Formula & Symmetry & Case & Method & Remark & Result \\
\hline
W3Mo2 & Fmmm & - & DFT-PBE & - & DOS near E$_{F}$ (about ±0.2 eV) 0.543 states/eV per atom \\
TiVFe$_{2}$ & #123 & +3.6% uniaxial strain along [001] & LAK & doubtful & DOS near E$_{F}$ (about ±0.2 eV) 0.611 states/eV per atom; avg. Fermi velocity v$_{F}$ 4.107 10⁵ m/s; spin polarisation near the Fermi level 20.05 %; largest on-site spin moment 2.023 μB \\
CuAl$_{2}$ (copper dialuminide) & #139 & - & DFT-PBE & - & DOS near E$_{F}$ (about ±0.2 eV) 0.343 states/eV per atom; avg. Fermi velocity v$_{F}$ 11.57 10⁵ m/s; second-order elastic constant C$_{11}$ 159.4 GPa; second-order elastic constant C$_{12}$ 79.93 GPa; second-order elastic constant C$_{13}$ 55.49 GPa; second-order elastic constant C$_{33}$ 165.8 GPa \\
Co$_{3}$Pd & #187 & - & DFT-r2SCAN & - & DOS near E$_{F}$ (about ±0.2 eV) 0.779 states/eV per atom; avg. Fermi velocity v$_{F}$ 3.623 10⁵ m/s; spin polarisation near the Fermi level -66.03 %; largest on-site spin moment 1.993 μB \\
MoGeSi & #107 & +2% biaxial strain in the (001) plane & DFT (LDA) & doubtful & DOS near E$_{F}$ (about ±0.2 eV) 0.137 states/eV per atom \\
CsCl-type cobalt monoaluminide & - & - & DFT-r2SCAN & - & DOS near E$_{F}$ (about ±0.2 eV) 0.347 states/eV per atom \\
TiMoTe4 & P-6m2 & -1% uniaxial strain along [1-100] & DFT (LDA) & - & DOS near E$_{F}$ (about ±0.2 eV) 0.353 states/eV per atom \\
TiVO4 & I-4m2 & +2.25% biaxial strain in the (110) plane, other dimensions held & DFT-PBEsol & - & DOS near E$_{F}$ (about ±0.2 eV) 0.554 states/eV per atom; spin polarisation near the Fermi level 93.37 %; largest on-site spin moment 0.957 μB; strain energy per atom 12.09 meV per atom; avg. in-plane stress (+ = tension) 7.968 GPa \\
LiNiGa$_{2}$ & #225 & - & DFT-r2SCAN & - & DOS near E$_{F}$ (about ±0.2 eV) 0.226 states/eV per atom; avg. Fermi velocity v$_{F}$ 10.41 10⁵ m/s; modulus of rigidity (Hill average) 55.78 GPa; isotropic Young's modulus in the Voigt–Reuss–Hill (VRH) scheme 143.3 GPa; second-order elastic constant C$_{11}$ 144.0 GPa; second-order elastic constant C$_{12}$ 94.57 GPa \\
TaGe & #194 & - & DFT-PBE & - & DOS near E$_{F}$ (about ±0.2 eV) 0.859 states/eV per atom \\
S (elemental sulfur) & #166 & - & r2SCAN+rVV10 & - & DOS near E$_{F}$ (about ±0.2 eV) 0.424 states/eV per atom; avg. Fermi velocity v$_{F}$ 15.49 10⁵ m/s; ΔE relative to Pm$\bar{3}$m -2.68 meV per atom \\
In$_{2}$NP & #156 & - & DFT-PBE & - & DOS near E$_{F}$ (about ±0.2 eV) 0.123 states/eV per atom \\
HfTiVN$_{3}$ & #156 & on the lattice of HfTiNbN3 & PBE+SOC & - & DOS near E$_{F}$ (about ±0.2 eV) 0.551 states/eV per atom \\
Ta$_{2}$Si$_{3}$C$_{5}$ & #160 & - & LAK & - & DOS near E$_{F}$ (about ±0.2 eV) 0.227 states/eV per atom \\
PbSiGe$_{2}$ & #115 & +2.4% uniaxial strain along [100] & DFT-PBEsol & doubtful & DOS near E$_{F}$ (about ±0.2 eV) 0.100 states/eV per atom \\
TaGa$_{3}$ & #139 & +2% biaxial strain in the (001) plane, other dimensions held & DFT (LDA) & - & DOS near E$_{F}$ (about ±0.2 eV) 0.216 states/eV per atom; strain energy per atom 13.43 meV per atom; avg. in-plane stress (+ = tension) 6.961 GPa \\